Simulation summary

| formula | space group | case | method | VBM depth below vacuum [eV] |
|---|---|---|---|---|
| Mg₂CdZnSe₄ (magnesium cadmium zinc selenide) | Cm | (010) face, 6.3 Å slab | LDA | 6.2 |